DFT results

formula & symmetry & system & functional & remark & result \\
\hline
WCuNi$_{2}$ & I$\bar{4}$m2, No. 119 & - & LDA & - & density of states within about 0.2 eV of the Fermi level 0.948 states/eV per atom; mean Fermi velocity 2.177 10⁵ m/s \\
La2Ag4ZnIn3 & Amm2 & - & r²SCAN+SOC & doubtful & density of states within about 0.2 eV of the Fermi level 0.587 states/eV per atom \\
ZrCuGe & P4/nmm & - & PBEsol & - & density of states within about 0.2 eV of the Fermi level 0.397 states/eV per atom; shear modulus (Hill average) 84.05 GPa; Young's modulus (Hill average) 212.2 GPa; elastic constant C11 241.0 GPa; elastic constant C12 97.47 GPa; elastic constant C13 103.8 GPa \\
CdAg & I4$_{1}$/amd, No. 141 & in the AuAg lattice & r²SCAN+SOC & - & density of states within about 0.2 eV of the Fermi level 0.267 states/eV per atom; mean Fermi velocity 14.15 10⁵ m/s \\